Calculated properties

When Al5BiP4 (R-3m, rhombohedral) is calculated with r2SCAN+rVV10, the formation enthalpy is -0.49 eV atom⁻¹.
We ran r2SCAN+rVV10 on Cu3Si2Bi3 (Pm) and found that its formation enthalpy is 0.06 eV atom⁻¹.
When Cd3SnP2S2 (I-42d, tetragonal) is calculated with r2SCAN+rVV10, the formation enthalpy is -0.47 eV atom⁻¹.
We ran r2SCAN on Ti4PbSiC2 (P-6m2, hexagonal) and found that its formation enthalpy is -0.75 eV atom⁻¹.
We ran r2SCAN+rVV10 on Mo3PN4 (P-6m2, hexagonal) and found that its formation enthalpy is -0.56 eV atom⁻¹.
We ran r2SCAN+rVV10 on Lu2In3P5 (Pm) and found that its formation enthalpy is -0.89 eV atom⁻¹.
We ran r2SCAN on HgSe2S4 (C2, monoclinic) and found that its formation enthalpy is -0.02 eV atom⁻¹.
When Zr2GeO2 (Pmma, orthorhombic) is calculated with r2SCAN, the formation enthalpy is -2.54 eV atom⁻¹.
When niobium monoboride (I41/amd, tetragonal) is calculated with r2SCAN, the formation enthalpy is -0.83 eV atom⁻¹.
When CuTiSe2 (R3m) (no spin) is calculated with r2SCAN, the formation enthalpy is -0.87 eV atom⁻¹.
We ran HSE06 on MnTcO3 (R32, rhombohedral) and found that its formation enthalpy is -1.71 eV atom⁻¹.
When Al(NO3)2F (Pmn21) is calculated with r2SCAN+rVV10, the formation enthalpy is -1.23 eV atom⁻¹.
We ran r2SCAN on MgMn2Pd3 (Cmme) and found that its formation enthalpy is -0.58 eV atom⁻¹.
We ran r2SCAN on CuGaMoO5 (Pc) and found that its formation enthalpy is -1.71 eV atom⁻¹.
When Cr2Nb3N6 (P63/mcm, hexagonal) is calculated with r2SCAN, the formation enthalpy is -0.98 eV atom⁻¹.
We ran r2SCAN on Ho2Fe2Sn2C (C2/m) (no spin) and found that its formation enthalpy is -0.30 eV atom⁻¹.